Calculated properties

Al4 B3 Ga1 N8 (Cm, No. 8), neutral Vac$_\text{N}$ defect (site 2 of 8), 32-atom cell, from the pure elements by DFT (PBEsol) -> formation energy E$_f$ 4.80 eV
C4 Mo3 Ta3 (P4mm, No. 99), neutral Vac$_\text{Ta}$ defect (site 2 of 3), 40-atom cell, from the pure elements by SOGGA (remark: doubtful: it includes the strain energy of another functional's geometry) -> formation energy E$_f$ 4.74 eV
SrRuP (P4/nmm), neutral P vacancy, 24-atom cell, from the pure elements by HSE06 hybrid DFT (remark: doubtful: it includes the strain energy of another functional's geometry) -> formation energy E$_f$ 5.05 eV
silver antimonate (C2/m, No. 12), neutral Ag$_\text{Sb}$ defect, 30-atom cell, from the pure elements by DFT (PBEsol) -> formation energy E$_f$ 5.78 eV
Y2CuSe (P21/m), neutral Y interstitial, 32-atom cell, from the pure elements by MS1 (remark: doubtful: it includes the strain energy of another functional's geometry) -> formation energy E$_f$ 3.96 eV
As6 Mg4 Rh7 (Im-3m, No. 229), neutral Mg$_\text{As}$ defect, 34-atom cell, from the pure elements by OFR2 (remark: doubtful: it includes the strain energy of another functional's geometry) -> formation energy E$_f$ 0.58 eV
Al1 As1 Ga1 Sb1 (Pmm2, No. 25), neutral Vac$_\text{Sb}$ defect (next to 2 Al and 4 Ga), 24-atom cell, from the pure elements by DFT (PBEsol) -> formation energy E$_f$ 1.00 eV
NbW2S5Te, neutral S vacancy (site 4 of 5) in a sheet, 27-atom cell, from the pure elements by PET-MAD-S 1.6 (machine-learned potential) -> formation energy E$_f$ 3.43 eV
Al1 Ba4 Zn1 (P4/mmm, No. 123), neutral Al$_\text{Zn}$ defect, 24-atom cell, from the pure elements by HSE06 hybrid DFT (remark: doubtful: it includes the strain energy of another functional's geometry) -> formation energy E$_f$ 0.01 eV
Co1 Hf3 (Cmcm, No. 63), neutral Vac$_\text{Co}$ defect, 24-atom cell, Co-rich by DFT (PBEsol) -> formation energy E$_f$ 1.64 eV
Ga8PAs4Sb3 (Cm), neutral Ga vacancy (site 5 of 8), 32-atom cell, from the pure elements by HSE06 hybrid DFT (remark: doubtful: it includes the strain energy of another functional's geometry) -> formation energy E$_f$ 3.20 eV
ordered NaBr$_{0.25}$I$_{0.75}$ (Pm-3m, No. 221), neutral Na$_\text{Br}$ defect, 32-atom cell, from the pure elements by MACE-MPA-0 (machine-learned potential) -> formation energy E$_f$ 4.00 eV
Ga4 Y3 Zn4 (C2/m, No. 12), neutral O$_\text{i}$ defect, 33-atom cell, from the pure elements by DFT-LDA (remark: doubtful: it includes the strain energy of another functional's geometry) -> formation energy E$_f$ -4.12 eV
C2 Pt1 Ti3 (P6$_3$/mmc, No. 194), neutral Vac$_\text{Pt}$ defect, 48-atom cell, from the pure elements by r2SCAN+SOC -> formation energy E$_f$ 2.30 eV
Al2 Co2 Ni3 (C2/m, No. 12), neutral Vac$_\text{Ni}$ defect (next to 4 Al, 5 Co and 3 Ni), 28-atom cell, from the pure elements by HSE06 hybrid DFT (remark: doubtful: it includes the strain energy of another functional's geometry) -> formation energy E$_f$ 1.49 eV
Fe1 Ge1 Sc1 (P4/nmm, No. 129), neutral Vac$_\text{Sc}$ defect, 24-atom cell, from the pure elements by PET-OMat-S (machine-learned potential) -> formation energy E$_f$ 2.81 eV